{"compound": "magnesium metasilicate", "space_group": "Cc", "method": "r2SCAN meta-GGA", "magnetization M [μB/atom]": 0.0}
{"compound": "Ni10O9(OH)2", "space_group": "P-3m1", "method": "r2SCAN+U+rVV10", "magnetization M [μB/atom]": 0.0}
{"compound": "CsGa3Te8Cl12", "space_group": "R32", "method": "r2SCAN+rVV10", "magnetization M [μB/atom]": 0.0}
{"compound": "Cu2ZnSnO4", "space_group": "Cmcm", "method": "r2SCAN+rVV10", "magnetization M [μB/atom]": 0.0}
{"compound": "Ag2HfVO5", "space_group": "C2/c", "method": "r2SCAN+U", "magnetization M [μB/atom]": 0.0}
{"compound": "Y5B", "space_group": "P2_1/c", "method": "r2SCAN meta-GGA", "remark": "the magnetic order is undecided", "magnetization M [μB/atom]": 0.1}
{"compound": "Zr3Cu5", "space_group": "P2_1", "method": "r2SCAN meta-GGA", "remark": "the magnetic order is undecided", "magnetization M [μB/atom]": 0.0}
{"compound": "Bi2NiHfO6", "space_group": "R-3m", "method": "r2SCAN+U+rVV10", "magnetization M [μB/atom]": 0.0}
{"compound": "Mg3Zn2O5", "space_group": "I4/mmm", "method": "r2SCAN meta-GGA", "magnetization M [μB/atom]": 0.0}
{"compound": "CoNi3Be4", "space_group": "I4/mmm", "method": "r2SCAN meta-GGA", "magnetization M [μB/atom]": 0.0}
{"compound": "BaInReO6", "space_group": "P-6c2", "method": "r2SCANh", "magnetization M [μB/atom]": 0.0}
{"compound": "YSi5", "space_group": "Immm", "method": "r2SCAN meta-GGA", "magnetization M [μB/atom]": 0.0}
{"compound": "Hf3MoN6", "space_group": "Cmc2_1", "method": "r2SCAN meta-GGA", "magnetization M [μB/atom]": 0.0}
{"compound": "La2Mg2Te5", "space_group": "Pm", "method": "r2SCAN+rVV10", "magnetization M [μB/atom]": 0.0}
{"compound": "Zn3Bi", "space_group": "Pm-3m", "method": "r2SCAN+rVV10", "magnetization M [μB/atom]": 0.0}
{"compound": "TlCu3O6", "space_group": "Cmmm", "method": "r2SCAN+U", "magnetization M [μB/atom]": 0.0}